Relaxed structures from a DFT study of these cases:
- an N vacancy with added H near the interface of pseudomorphic Al0.25Ga0.75N on GaN(0001)
- an N vacancy near the interface of pseudomorphic Al0.25Ga0.75N on GaN(0001)

They can include metastable forms and reference structures, such as a clean host or a free molecule. Learned potentials proposed many of the starting structures, and made any amorphous part.

A periodic cell (Al20Ga140HN159, charge +4), relaxed in HSE06:
320
Lattice="12.7344 0 0 0 11.0283 0 0 0 25.7721" pbc="T T T"
N 3.183 1.842 0.679
N 6.367 1.842 0.715
N 9.548 1.839 0.672
N 12.732 1.844 0.724
N 1.588 4.596 0.73
N 4.774 4.595 0.722
N 7.955 4.597 0.715
N 11.143 4.595 0.724
N 0 7.354 0.681
N 3.18 7.356 0.724
N 6.366 7.355 0.67
N 9.548 7.357 0.716
N 1.591 10.111 0.718
N 4.773 10.11 0.716
N 7.959 10.11 0.716
N 11.138 10.11 0.717
Ga 1.595 0.923 1.32
Ga 4.773 0.923 1.321
Ga 7.961 0.923 1.323
Ga 11.132 0.923 1.321
Ga 3.183 3.673 1.329
Ga 6.368 3.676 1.333
Ga 9.545 3.671 1.32
Ga 12.732 3.678 1.342
Ga 1.586 6.438 1.33
Ga 4.782 6.439 1.318
Ga 7.952 6.438 1.321
Ga 11.142 6.439 1.32
Ga 3.183 9.196 1.333
Ga 6.367 9.187 1.322
Ga 9.547 9.193 1.335
Ga 12.731 9.19 1.322
N 1.591 0.919 3.291
N 4.776 0.921 3.289
N 7.958 0.921 3.291
N 11.134 0.921 3.29
N -0.001 3.678 3.321
N 3.181 3.676 3.313
N 6.368 3.676 3.296
N 9.543 3.673 3.288
N 1.588 6.435 3.317
N 4.781 6.438 3.286
N 7.954 6.435 3.288
N 11.137 6.438 3.291
N 3.184 9.198 3.297
N 6.366 9.19 3.29
N 9.546 9.193 3.298
N 12.731 9.195 3.294
Ga 3.186 1.826 3.895
Ga 6.368 1.839 3.903
Ga 9.544 1.839 3.906
Ga 12.729 1.825 3.892
Ga 1.591 4.594 3.904
Ga 4.786 4.604 3.89
Ga 7.956 4.599 3.901
Ga 11.125 4.6 3.887
Ga 3.198 7.363 3.886
Ga 6.37 7.357 3.906
Ga 9.54 7.357 3.899
Ga 12.72 7.362 3.893
Ga 1.591 10.11 3.9
Ga 4.781 10.112 3.903
Ga 7.955 10.113 3.904
Ga 11.134 10.113 3.901
N 3.187 1.819 5.873
N 6.366 1.842 5.878
N 9.544 1.839 5.88
N 12.727 1.82 5.875
N 4.792 4.606 5.869
N 7.954 4.601 5.876
N 11.119 4.599 5.867
N 3.204 7.37 5.864
N 6.368 7.356 5.879
N 9.541 7.356 5.873
N 12.716 7.366 5.879
N 1.592 10.112 5.882
N 4.781 10.111 5.878
N 7.956 10.112 5.878
N 11.133 10.112 5.88
N 1.59 4.592 5.961
Ga 3.243 3.645 6.418
Ga 12.673 3.646 6.417
Ga 1.602 6.495 6.397
Ga 1.591 0.917 6.485
Ga 4.789 0.912 6.488
Ga 7.953 0.916 6.491
Ga 11.124 0.915 6.487
Ga 6.377 3.675 6.488
Ga 9.528 3.672 6.483
Ga 4.786 6.441 6.485
Ga 7.954 6.437 6.49
Ga 11.118 6.434 6.466
Ga 3.193 9.206 6.484
Ga 6.371 9.191 6.491
Ga 9.539 9.19 6.487
Ga 12.726 9.213 6.469
N 1.605 6.465 8.426
N 1.589 0.926 8.472
N 4.775 0.922 8.466
N 7.952 0.917 8.465
N 11.136 0.923 8.469
N 3.209 3.664 8.452
N 6.361 3.678 8.468
N 9.537 3.673 8.46
N 12.705 3.669 8.466
Ga 1.595 4.594 8.503
N 4.774 6.437 8.468
N 7.957 6.437 8.465
N 11.131 6.429 8.451
N -0.001 9.207 8.471
N 3.183 9.198 8.471
N 6.368 9.19 8.464
N 9.547 9.189 8.469
Ga 12.72 7.372 8.939
Ga 3.189 1.827 9.063
Ga 6.369 1.839 9.084
Ga 9.533 1.836 9.075
Ga 12.727 1.823 9.068
Ga 4.788 4.609 9.069
Ga 7.95 4.604 9.073
Ga 11.103 4.596 9.056
Ga 3.203 7.365 9.062
Ga 6.373 7.36 9.085
Ga 9.539 7.356 9.082
Ga 1.598 10.116 9.069
Ga 4.79 10.113 9.073
Ga 7.953 10.111 9.088
Ga 11.125 10.113 9.059
H 0.112 5.974 10.619
N 0.045 6.949 10.941
N 3.184 1.834 11.042
N 9.532 1.836 11.047
N 4.771 4.619 11.05
N 7.952 4.616 11.045
N 11.102 4.584 11.049
N 3.218 7.377 11.048
N 4.8 10.116 11.045
N 11.126 10.093 11.043
N 6.365 1.847 11.057
N 12.728 1.808 11.053
N 9.549 7.348 11.057
N 6.365 7.355 11.052
N 1.601 10.114 11.059
N 7.959 10.108 11.057
Ga 1.611 0.949 11.732
Ga 4.824 0.884 11.712
Ga 7.946 0.907 11.709
Ga 11.066 0.895 11.707
Ga 6.414 3.675 11.697
Ga 9.469 3.654 11.71
Ga 4.81 6.45 11.732
Ga 7.943 6.444 11.711
Ga 6.384 9.183 11.709
Ga 9.521 9.176 11.706
Ga 3.239 9.254 11.708
Ga 3.53 3.484 11.841
Ga 12.369 3.462 11.832
Ga 11.035 6.399 11.776
Ga 12.72 9.492 11.802
Ga 1.676 6.859 11.908
N 6.36 3.681 13.633
N 12.73 3.676 13.645
N 3.188 9.188 13.64
N 9.548 9.19 13.641
N 1.621 0.93 13.669
N 4.74 0.942 13.658
N 7.986 0.94 13.66
N 11.114 0.933 13.654
N 3.186 3.64 13.673
N 9.551 3.642 13.657
N 1.57 6.472 13.71
N 4.807 6.455 13.673
N 7.928 6.451 13.662
N 11.164 6.452 13.685
N 0.005 9.143 13.654
N 6.367 9.159 13.661
Ga 0 1.805 14.34
Al 3.185 1.809 14.321
Ga 6.372 1.843 14.309
Al 9.539 1.837 14.292
Ga 1.592 4.589 14.309
Ga 4.811 4.619 14.342
Ga 7.953 4.601 14.312
Ga 11.109 4.606 14.346
Al 6.379 7.363 14.295
Ga 9.525 7.366 14.326
Al 12.699 7.354 14.331
Ga 1.62 10.105 14.335
Ga 4.791 10.113 14.315
Ga 7.954 10.116 14.307
Ga 11.105 10.111 14.33
Ga 3.24 7.379 14.368
N 3.181 1.84 16.181
N 9.552 1.84 16.168
N 6.365 1.876 16.243
N 1.559 4.581 16.227
N 7.927 4.579 16.245
N 6.366 7.354 16.173
N 12.731 7.357 16.184
N 4.743 10.095 16.247
N 7.989 10.094 16.244
N 11.114 10.093 16.249
N -0.001 1.874 16.253
N 4.804 4.582 16.258
N 11.171 4.58 16.257
N 3.188 7.392 16.274
N 9.549 7.39 16.253
N 1.621 10.092 16.253
Ga 1.6 0.925 16.892
Ga 4.774 0.925 16.882
Ga 7.965 0.924 16.873
Ga 11.126 0.927 16.885
Ga 3.184 3.669 16.883
Al 6.37 3.674 16.874
Ga 9.542 3.663 16.882
Al 12.732 3.678 16.875
Ga 1.583 6.441 16.886
Ga 4.795 6.442 16.896
Ga 7.947 6.438 16.881
Ga 11.141 6.443 16.892
Al 3.189 9.2 16.887
Ga 6.37 9.184 16.877
Al 9.544 9.193 16.875
Ga 12.732 9.187 16.892
N 0.001 3.679 18.745
N 6.366 3.678 18.747
N 9.55 9.193 18.747
N 1.622 0.94 18.82
N 4.742 0.941 18.815
N 7.99 0.941 18.811
N 11.11 0.94 18.816
N 3.18 3.643 18.814
N 9.55 3.641 18.815
N 1.558 6.452 18.816
N 4.808 6.454 18.824
N 7.925 6.454 18.816
N 11.174 6.454 18.82
N -0.001 9.156 18.82
N 3.182 9.195 18.755
N 6.366 9.155 18.814
Al 3.184 1.841 19.435
Ga 6.368 1.849 19.436
Al 9.548 1.84 19.433
Ga 12.732 1.85 19.44
Ga 1.583 4.593 19.443
Ga 4.783 4.592 19.44
Ga 7.95 4.593 19.438
Ga 11.148 4.592 19.439
Ga 3.183 7.363 19.441
Al 6.368 7.356 19.436
Ga 9.548 7.364 19.439
Al 12.733 7.354 19.438
Ga 1.598 10.108 19.445
Ga 4.77 10.109 19.44
Ga 7.965 10.109 19.434
Ga 11.132 10.107 19.44
N 3.182 1.841 21.312
N 9.55 1.84 21.31
N 0 7.354 21.314
N 6.366 7.355 21.313
N -0.001 1.878 21.381
N 6.366 1.877 21.379
N 1.558 4.579 21.383
N 4.805 4.578 21.382
N 7.926 4.578 21.38
N 11.174 4.578 21.381
N 3.181 7.391 21.383
N 9.55 7.391 21.381
N 1.622 10.094 21.385
N 4.742 10.093 21.381
N 7.99 10.093 21.377
N 11.11 10.093 21.382
Ga 1.599 0.927 21.992
Ga 4.766 0.927 21.989
Ga 7.966 0.925 21.987
Ga 11.133 0.926 21.99
Ga 3.182 3.669 21.992
Al 6.366 3.678 21.989
Ga 9.549 3.669 21.989
Al 12.733 3.679 21.993
Ga 1.583 6.44 21.994
Ga 4.782 6.44 21.99
Ga 7.95 6.44 21.988
Ga 11.149 6.44 21.991
Al 3.183 9.192 21.991
Ga 6.367 9.184 21.988
Al 9.549 9.193 21.988
Ga 12.732 9.183 21.992
N 1.624 0.942 23.943
N 4.739 0.942 23.939
N 7.992 0.941 23.937
N 11.108 0.941 23.94
N 3.181 3.639 23.943
N 9.55 3.639 23.939
N -0.001 3.679 23.881
N 6.365 3.678 23.877
N 1.556 6.454 23.945
N 4.807 6.455 23.942
N 7.923 6.455 23.938
N 11.176 6.454 23.942
N 3.182 9.191 23.879
N 6.366 9.154 23.937
N 9.549 9.193 23.876
N 12.732 9.152 23.942
Al 3.183 1.841 24.547
Ga 6.366 1.845 24.532
Al 9.548 1.84 24.543
Ga 12.732 1.846 24.537
Ga 1.586 4.595 24.54
Ga 4.778 4.594 24.536
Ga 7.953 4.595 24.532
Ga 11.145 4.594 24.537
Al -0.001 7.354 24.548
Ga 3.182 7.359 24.537
Al 6.366 7.355 24.542
Ga 9.548 7.36 24.532
Ga 1.594 10.109 24.533
Ga 4.771 10.109 24.532
Ga 7.962 10.109 24.533
Ga 11.136 10.109 24.533
